Calculated properties

Compound & Symmetry & System & Theory & Remark & Result & experimental value \\
\hline
ScAlO3 & C2/m & - & RPBE & doubtful & hole effective mass (harmonic mean over directions) 2.304 m_0 & - \\
W2Mo2S5Se3 & Cm & +6.75% shear strain between [001] and [010] & LDA & - & hole effective mass (harmonic mean over directions) 0.758 m_0 & - \\
Al$_{2}$InN$_{3}$ & No. 36 & biaxially strained by -1% in the (001) plane & r²SCAN & - & hole effective mass (harmonic mean over directions) 0.683 m_0; strain-induced change in total energy 3.262 meV atom⁻¹; mean in-plane stress σ$_{∥}$ (positive = tensile) -4.208 GPa & - \\
B$_{2}$InN$_{2}$P & No. 156 & - & SCAN & - & hole effective mass (harmonic mean over directions) 0.331 m_0 & - \\
CdZnTe2 & P3m1 & +2% biaxial strain in the (0001) plane, other dimensions held & r²SCAN & - & hole effective mass (harmonic mean over directions) 0.248 m_0; strain-induced change in total energy 6.980 meV atom⁻¹; mean in-plane stress σ$_{∥}$ (positive = tensile) 1.809 GPa & - \\
monoclinic O$_{2}$Zr & - & - & r²SCAN & doubtful & hole effective mass (harmonic mean over directions) 2.694 m_0 & - \\
Si2GeN4 & P21/m & - & GFN1-xTB (tight binding) & - & hole effective mass (harmonic mean over directions) 2.068 m_0 & - \\
BGa$_{4}$InN$_{6}$ & No. 156 & - & LDA & - & hole effective mass (harmonic mean over directions) 0.578 m_0 & - \\
YHfNO2 & Pmma & - & r²SCAN & - & hole effective mass (harmonic mean over directions) 0.514 m_0 & - \\
Ge4STe3 & Pm & - & LDA & - & hole effective mass (harmonic mean over directions) 0.123 m_0 & - \\
MgO$_{6}$Si$_{2}$Zn & No. 146 & - & GGA-PBEsol & - & hole effective mass (harmonic mean over directions) 2.193 m_0 & - \\
AlB$_{7}$N$_{8}$ & No. 35 & - & PBE+D3(BJ) & - & hole effective mass (harmonic mean over directions) 1.661 m_0 & - \\
Bi$_{3}$GeSbTe$_{7}$ & No. 156 & biaxially strained by +2.4% in the (0001) plane & r²SCAN+rVV10 & - & hole effective mass (harmonic mean over directions) 0.121 m_0; strain-induced change in total energy 8.138 meV atom⁻¹; mean in-plane stress σ$_{∥}$ (positive = tensile) 1.623 GPa & - \\
PbSe$_{2}$Zn & No. 160 & fixed PbCdSe$_{2}$ cell & rev-vdW-DF2 & - & hole effective mass (harmonic mean over directions) 0.872 m_0 & - \\
InN$_{5}$Sc$_{4}$ & No. 71 & under uniaxial strain of +2.4% in the [001] direction & GGA-PBEsol & - & hole effective mass (harmonic mean over directions) 0.455 m_0; strain-induced change in total energy 6.683 meV atom⁻¹; stress along the uniaxial loading direction (positive for tension) 7.862 GPa & - \\
LaO$_{8}$Si$_{2}$Ta & No. 119 & - & GGA-PBE & doubtful & hole effective mass (harmonic mean over directions) 1.354 m_0 & - \\
BaHfMgO$_{6}$Zr & No. 47 & - & GGA-PBEsol & doubtful & hole effective mass (harmonic mean over directions) 1.377 m_0 & - \\
HfSn3O8 & P2/m & -1.2% biaxial strain in the (001) plane & GGA-PBE & - & hole effective mass (harmonic mean over directions) 1.827 m_0; strain-induced change in total energy 2.826 meV atom⁻¹; mean in-plane stress σ$_{∥}$ (positive = tensile) -2.989 GPa & - \\
Al$_{2}$InP$_{3}$ & No. 36 & (001) in-plane biaxial strain of -2.25%, no out-of-plane cell relaxation & GGA-PBE & - & hole effective mass (harmonic mean over directions) 0.378 m_0; strain-induced change in total energy 13.73 meV atom⁻¹; mean in-plane stress σ$_{∥}$ (positive = tensile) -4.541 GPa & - \\
Sc$_{4}$Se$_{3}$Te$_{3}$ & - & 2D sheet & GGA-PBE & - & hole effective mass (harmonic mean over directions) 0.225 m_0 & - \\
Ba$_{2}$O$_{6}$TiZr & No. 123 & under uniaxial strain of +2% in the [100] direction & LAK & - & hole effective mass (harmonic mean over directions) 1.396 m_0 & - \\
AlGaN$_{2}$ & No. 156 & - & GGA-PBEsol & - & hole effective mass (harmonic mean over directions) 0.673 m_0 & - \\
IIn & - & 2D sheet & GLLB-SC & - & hole effective mass (harmonic mean over directions) 0.429 m_0 & - \\
TiSiC2 & P63mc & +3% biaxial strain in the (0001) plane & LDA & - & hole effective mass (harmonic mean over directions) 0.865 m_0 & - \\
BaHf$_{2}$O$_{6}$Sr & No. 160 & - & GGA-PBEsol & doubtful & hole effective mass (harmonic mean over directions) 1.266 m_0 & - \\
Ca$_{3}$CdCl$_{12}$Rb$_{4}$ & No. 229 & under uniaxial strain of -0.75% in the [001] direction & GGA-PBEsol & doubtful & hole effective mass (harmonic mean over directions) 1.514 m_0 & - \\
AlCuO$_{6}$Ti$_{2}$ & No. 146 & (0001) in-plane biaxial strain of -2.25%, no out-of-plane cell relaxation & rev-vdW-DF2 & doubtful & hole effective mass (harmonic mean over directions) 3.774 m_0 & - \\
CaHfTa2O8 & P2 & -2.4% uniaxial strain along [001], other dimensions held & GGA-PBE & doubtful & hole effective mass (harmonic mean over directions) 2.869 m_0 & - \\
trigonal Se & No. 154 & biaxially strained by +1.6% in the (0001) plane & LDA & - & hole effective mass (harmonic mean over directions) 0.194 m_0; strain-induced change in total energy 1.662 meV atom⁻¹; mean in-plane stress σ$_{∥}$ (positive = tensile) 0.692 GPa & unstrained Se (trigonal, P3121): hole mass 1.4 m_e (density-of-states) \\
HfO$_{4}$Zr & No. 125 & - & GLLB-SC & doubtful & hole effective mass (harmonic mean over directions) 1.768 m_0 & - \\
AuInS$_{3}$ & No. 15 & biaxially strained by +2.4% in the (100) plane & GGA-PBEsol & - & hole effective mass (harmonic mean over directions) 1.402 m_0 & - \\
Mg3VN3 & Cmcm & - & GGA-PBEsol & doubtful & hole effective mass (harmonic mean over directions) 0.210 m_0 & - \\